Computed values

beta-ZrF₄ (1̄11), reaction Zr* + 4 F* + TMEDA(g) → Zr vacancy + ZrF4(TMEDA)(g) (TMEDA = tetramethylethylenediamine) at a top Zr atom (originally bonded to 6 F), cell area 1.80 nm² by HSE06-D3(BJ)//r²SCAN+rVV10 (remark: not checked against measurements) -> ΔE_rxn per atom removed (overall reaction) 0.59 eV
Ga₂O₃ (bulk) (C2/m), etch reaction 1/2 Ga2O3(s) + 3 HCl(g) + NH3(g) → GaCl3(NH3)(g) + 1.5 H2O(g) by ωB97M-V//r²SCAN+rVV10 (remark: only r2SCAN+rVV10 has a lab check's verdict) -> ΔE_rxn per atom removed (overall reaction) -1.35 eV
ZrF₄ (bulk) (C2/c), etch reaction ZrF4(s) + 2 pyridine(g) → ZrF4(py)2(g) (py = pyridine) by HSE06-D3(BJ)//r²SCAN+rVV10 (remark: only r2SCAN+rVV10 has a lab check's verdict) -> ΔE_rxn per atom removed (overall reaction) 0.27 eV
fluorinated α-Al₂O₃(0001) with 10.2 F/nm², reaction Al* + 3 F* + 3 C2H6(g) → Al vacancy + Al(C2H5)3(g) + 3 HF(g) at a top Al atom (originally bonded to 3 F and 3 O), 1.37 nm² cell of a rebuilt version of the surface by rev-vdW-DF2//r²SCAN+rVV10 (remark: r2SCAN+rVV10 missed its lab check on which materials etch; the starting site has a lower form; the surface has many rebuilt forms, and lower ones may exist) -> ΔE_rxn per atom removed (overall reaction) 10.02 eV
amorphous AlF3, reaction Al* + 3 F* + 3 HI(g) → Al vacancy + AlI3(g) + 3 HF(g) at a top Al atom (originally bonded to 5 F), 1.39 nm² cell by HSE06-D3(BJ)//r²SCAN+rVV10 (remark: r2SCAN+rVV10 missed its lab check on which materials etch; one site of one small amorphous model) -> ΔE_rxn per atom removed (overall reaction) 4.49 eV
MgF₂ surface with (110) orientation, reaction Mg* + 2 F* + 2 PMe3(g) → Mg vacancy + MgF2(PMe3)2(g) at a top Mg atom (originally bonded to 5 F), cell area 1.58 nm² by r²SCAN+rVV10 (remark: not checked against measurements) -> ΔE_rxn per atom removed (overall reaction) 4.22 eV
HfF₄ in amorphous form, reaction Hf* + 4 F* + 3 HBr(g) → Hf vacancy + HfFBr3(g) + 3 HF(g) at a top Hf atom (originally bonded to 6 F), cell area 1.39 nm² by rev-vdW-DF2//r²SCAN+rVV10 (remark: r2SCAN+rVV10 missed its lab check on which materials etch; one site of one small amorphous model) -> ΔE_rxn per atom removed (overall reaction) 2.89 eV
fluorinated wurtzite ZnO(10-10), with 11.9 F per nm², reaction Zn* + 2 F* + Htfac(g) → Zn vacancy + ZnF(tfac)(g) + HF(g) (tfac = trifluoroacetylacetonate) at a top Zn atom (originally bonded to 4 F and 1 O), 1.34 nm² cell by RPBE//r²SCAN+rVV10 (remark: r2SCAN+rVV10 missed its lab check on which materials etch; the surface is metastable, as it has a lower form) -> ΔE_rxn per atom removed (overall reaction) 1.19 eV
a-HfO₂ with an areal fluorine density of 6.7×10¹⁴ cm⁻², reaction Hf* + 4 F* + HCl(g) → Hf vacancy + HfF3Cl(g) + HF(g) at a top Hf atom (originally bonded to 5 F and 1 O), cell area 1.19 nm² by ωB97M-V//r²SCAN+rVV10 (remark: r2SCAN+rVV10 missed its lab check on which materials etch; one patch of a glass that a learned potential made; the surface is metastable, as it has a lower form) -> ΔE_rxn per atom removed (overall reaction) 4.67 eV
fluorinated m-HfO₂(1̄11) with 18.3 F/nm², reaction Hf* + 4 F* + 3 HBr(g) → Hf vacancy + HfFBr3(g) + 3 HF(g) at a top Hf atom (originally bonded to already come out onto the surface, 6.3 Å from its site, and has 6 F), 1.31 nm² cell of a rebuilt version of the surface by r²SCAN+rVV10 (remark: this method missed its lab check on which materials etch; the surface has many rebuilt forms, and lower ones may exist; the surface is metastable, as it has a lower form) -> ΔE_rxn per atom removed (overall reaction) 3.41 eV
LaF₃ (bulk) (P-3c1), etch reaction LaF3(s) + 2 HBr(g) → LaFBr2(g) + 2 HF(g) by ωB97M-V//r²SCAN+rVV10 (remark: only r2SCAN+rVV10 has a lab check's verdict) -> ΔE_rxn per atom removed (overall reaction) 4.64 eV
YF3(010), reaction Y* + 3 F* + 2 H2(g) → Y vacancy + YH2F(g) + 2 HF(g) at a top Y atom (originally bonded to 8 F), 1.66 nm² cell by ωB97M-V//r²SCAN+rVV10 (remark: r2SCAN+rVV10 missed its lab check on which materials etch) -> ΔE_rxn per atom removed (overall reaction) 11.32 eV
GaF₃ in amorphous form, reaction Ga* + 3 F* + 3 SiCl4(g) → Ga vacancy + GaCl3(g) + 3 SiFCl3(g) at a top Ga atom (originally bonded to 5 F), cell area 1.39 nm² by RPBE//r²SCAN+rVV10 (remark: r2SCAN+rVV10 missed its lab check on which materials etch; one site of one small amorphous model) -> ΔE_rxn per atom removed (overall reaction) -0.78 eV
fluorinated (111) surface of cubic bixbyite In₂O₃, 3.4 F atoms/nm², reaction In* + 3 F* + CO(g) → In vacancy + InF3(CO)(g) at a top In atom (originally bonded to 3 O and 3 F), cell area 1.78 nm² by RPBE//r²SCAN+rVV10 (remark: not checked against measurements) -> ΔE_rxn per atom removed (overall reaction) 3.57 eV
Ir(111) with an adatom, reaction Ir* + 2 HCOOH(g) → Ir(HCOO)2(g) + H2(g) at the added Ir atom (originally bonded to 3 Ir), 1.59 nm² cell by r²SCAN+rVV10 (remark: not checked against measurements) -> ΔE_rxn per atom removed (overall reaction) 1.95 eV
fivefold site of ScF₃(100), reaction Sc* + 3 F* + Si(CH3)3(OCH3)(g) → Sc vacancy + ScF2(OCH3)(g) + SiF(CH3)3(g) at a top Sc atom (originally bonded to 5 F), cell area 1.62 nm² by ωB97M-V//r²SCAN+rVV10 (remark: r2SCAN+rVV10 missed its lab check on which materials etch; the vacancy's form may be peculiar to r2SCAN+rVV10) -> ΔE_rxn per atom removed (overall reaction) 5.42 eV
NiCl₂(101̄4) with an extra NiCl₂ formula unit, reaction Ni* + 2 Cl* + Hhfac(g) → NiCl(hfac)(g) + HCl(g) at the added Ni atom (originally bonded to 4 Cl), cell area 1.44 nm² by HSE06-D3(BJ)//r²SCAN+rVV10 (remark: r2SCAN+rVV10 missed its lab check on which materials etch) -> ΔE_rxn per atom removed (overall reaction) 1.25 eV
amorphous HfOF2, reaction Hf* + 4 F* + 4 HCl(g) → Hf vacancy + HfCl4(g) + 4 HF(g) at a top Hf atom (originally bonded to 6 F), 1.39 nm² cell by RPBE//r²SCAN+rVV10 (remark: r2SCAN+rVV10 missed its lab check on which materials etch; one site of one small amorphous model) -> ΔE_rxn per atom removed (overall reaction) 1.66 eV
InF₃ surface with (011̄2) orientation, reaction In* + 3 F* + 2 PMe3(g) → In vacancy + InF3(PMe3)2(g) at a top In atom (originally bonded to 6 F), cell area 1.17 nm² by r²SCAN+rVV10 (remark: not checked against measurements) -> ΔE_rxn per atom removed (overall reaction) 2.22 eV
CoCl₂ surface with (101̄4) orientation, reaction Co* + 2 Cl* + 2 HBr(g) → Co vacancy + CoBr2(g) + 2 HCl(g) at a top Co atom (originally bonded to 5 Cl), cell area 1.49 nm² by r²SCAN+rVV10 (remark: this method missed its lab check on which materials etch) -> ΔE_rxn per atom removed (overall reaction) 2.58 eV